{"formula": "Y2S2Te", "sg": "Immm", "xc": "HSE06", "formation energy [eV per atom]": -2.14}
{"formula": "K2SnAs2", "sg": "Ibam", "xc": "PBEsol+D3", "remark": "doubtful: it includes the strain energy of another functional's geometry", "formation energy [eV per atom]": -0.39}
{"formula": "orthorhombic GaInO3", "sg": "No. 63", "xc": "SevenNet-0 (machine-learned potential)", "formation energy [eV per atom]": -1.60}
{"formula": "orthorhombic Fe5Ru4Si3", "sg": "No. 44", "xc": "SevenNet-0 (machine-learned potential)", "formation energy [eV per atom]": -0.39}
{"formula": "monoclinic ordered Sn2.5Si0.5C2", "sg": "No. 8", "xc": "optB88-vdW", "formation energy [eV per atom]": 0.72}
{"formula": "monoclinic Pt10CuNi", "sg": "No. 10", "xc": "mBEEF", "remark": "doubtful: it includes the strain energy of another functional's geometry", "formation energy [eV per atom]": -0.02}
{"formula": "tetragonal CrNi6Sn", "sg": "No. 123", "xc": "LDA", "remark": "doubtful: it includes the strain energy of another functional's geometry", "formation energy [eV per atom]": -0.10}
{"formula": "trigonal Sn3Ge12Pb", "sg": "No. 156", "xc": "optPBE-vdW", "formation energy [eV per atom]": 0.10}
{"formula": "tetragonal MnCo2InN", "sg": "No. 123", "xc": "MACE-MPA-0 (machine-learned potential)", "formation energy [eV per atom]": -0.15}
{"formula": "tetragonal AgPbSBr", "sg": "No. 129", "xc": "MACE-MPA-0 (machine-learned potential)", "remark": "doubtful: it includes the strain energy of another functional's geometry", "formation energy [eV per atom]": -0.24}
{"formula": "trigonal Ge2SnS2Te", "sg": "No. 164", "xc": "HSE06", "remark": "doubtful: it includes the strain energy of another functional's geometry", "formation energy [eV per atom]": -0.13}
{"formula": "orthorhombic SrBiF5", "sg": "No. 71", "xc": "TPSS", "remark": "doubtful: it includes the strain energy of another functional's geometry", "formation energy [eV per atom]": -3.02}